We ran transition-state theory on r2SCAN+rVV10 on the reaction [C2F3O2]* + Hf(NMe2)4 → NMe2* + [C2F3O2]Hf(NMe2)3 (Hf(NMe2)4 = tetrakis(dimethylamido)hafnium) at a full inhibitor layer of CF3COOH (bound by CF3COOH + OH* → C2O2F3* + H2O; 3.4 per nm²), less one molecule per cell, on amorphous SiO₂ with 4.1 OH/nm² (1.45 nm² cell, gas at 10 Pa) (remark: not checked against measurements; a higher saddle may lie on the way; an unconfirmed saddle; one patch of a glass that a learned potential made; the separated products may be too high; the slab has a lower form; with estimated vibrations) and found that its common logarithm of the net per-site reaction rate in s⁻¹ at 150 °C, competition from other reactions ignored is 0.7, its common logarithm of the net per-site reaction rate in s⁻¹ at 250 °C, competition from other reactions ignored is -0.5 and its common logarithm of the net per-site reaction rate in s⁻¹ at 350 °C, competition from other reactions ignored is -1.2.